Calculated properties

reaction Si(CH3)2(N(C(CH3)(NCH3))(CH3))* → Me-amd* + Si(CH3)2* on Ni(111), Me-amd: N,N'-dimethylacetamidinate / r2SCAN+rVV10//rev-vdW-DF2 (remark: the same calculation in rev-vdW-DF2 missed its lab check) / energy barrier for the surface reaction from the adsorbed initial state: 0.37 eV
RuH2F2 → RuH2F + F (gas phase) / CCSD(T)//ωB97X-D3(BJ) (remark: not checked against measurements; a species has a lower, rearranged form) / BDE at 0 K: 4.91 eV
the third transition state in the aqueous cleavage of the Si-N bond of Si(NH2)2-NH in the ring Si(NH2)2NH(SiH2NH) (a cluster model of silicon nitride) by HF with H3O⁺, 3 further explicit waters, etchant at 1 mol/L, its parts already together, associative path; at this point: Si-N breaks / ωB97M-V/SMD//B3LYP-D4 / Si-N WBO (bond to leaving group): 0.15 / IAO charge on the central Si atom: 1.86 e / leaving N atom charge (IAO): -1.02 e
gas-phase dissociative ionization e⁻ + SiCl2(NEt2) → SiCl(NEt2) + Cl⁺ + 2 e⁻ / ωB97M-V//ωB97X-D3(BJ) (remark: not checked against measurements) / thermodynamic threshold energy at 0 K: 15.58 eV
Cl_O in amorphous In-Ga-Zn-O (In:Ga:Zn = 1:4:1), O site, d(Ga–O) = 1.83, 1.92, 2.15 Å in the defect-free cell, E_F = E_CBM, chemical potentials from ½Cl2 and ½O2 / hybrid DFT (HSE06) (remark: a learned potential made the glass; not checked against measurements; one site in one model; in a larger cell the conduction band may take its electrons; includes a lasting rearrangement of the glass) / charged-state formation energy (q = -1): 3.49 eV
amorphous In-Ga-Zn-O (In:Ga:Zn = 5:1:6), In atom (with a share of the trapped electrons; neighbours O at 2.16, 2.23 and 2.25 Å; nearest metal Zn at 2.83 Å; 2.78 Å from the defect) at interstitial H (charge -1; as a hydroxyl; nearest metals Zn at 2.4 Å, Ga at 2.5 Å, Zn at 2.6 Å, In at 2.8 Å and In at 3.0 Å) / HSE06 ΔSCF on r2SCAN geometries (remark: not checked against measurements; a learned potential made the glass; it may ionize in a larger cell; metals trap two of the electrons, and in HSE06 such forms are almost never as stable as charge +1; without the cell's charged background, about 0.2 eV higher per unit of positive charge) / In 3d core-level shift (CLS) from the mean In binding energy in the pristine film: -0.48 eV
amorphous In-Ga-Zn oxide (In:Ga:Zn = 1:2:1), Ga atom (bonded to 5 O; 3.74 Å from the defect) at interstitial H (charge +1; as a hydroxyl; nearest metals Zn at 2.5 Å, Zn at 2.5 Å, Zn at 2.5 Å, Ga at 3.2 Å and Ga at 3.2 Å) / DFT (r2SCAN) (remark: not checked against measurements; a learned potential made the glass; without the cell's charged background, about 0.2 eV higher per unit of positive charge; with the core hole its sign may differ) / initial-state Ga 1s binding energy relative to the average for gallium in the defect-free film: -0.28 eV / initial-state ΔBE(Ga 1s) vs. the same atom without the defect: 0.01 eV
solid In(C4H10NO)(Me)2 (C4H10NO has SMILES CNCCC[O-]), molecular crystal, space group P21, 2 formula units per primitive cell, hypothetical packing copied from the Ga analogue / rev-vdW-DF2 (remark: this method missed its lab check on differences between like compounds; melting and decomposition are ignored; this method overstates metal-organics' vapor pressures, on average over tenfold; the real compound may be bridged, and far less volatile; a very soft mode may overstate the entropy and pressure; this functional's sublimation energies depend on the pseudopotentials) / base-10 logarithm of the vapor pressure in Pa at 25 °C: -3.7 / base-10 logarithm of the vapor pressure in Pa at 100 °C: 0.4 / base-10 logarithm of the vapor pressure in Pa at 150 °C: 2.3 / base-10 logarithm of the vapor pressure in Pa at 200 °C: 3.8 / sublimation temperature T_sub at a vapour pressure of 1 mmHg: 418 K